crystal & system & method & mass per unit volume [g/cm^3] & shortest lattice parameter [angstrom] & intermediate lattice parameter [angstrom] & longest lattice parameter [angstrom] \\
\hline
solid W(C14H25N2)2O2 (C14H25N2 has SMILES CC(=NC1CCCCC1)[N-]C1CCCCC1) & molecular crystal, space group Pna21, 4 formula units per primitive cell, hypothetical packing copied from the Mo analogue & rev-vdW-DF2 & 1.545 & 11.392 & 11.562 & 21.491 \\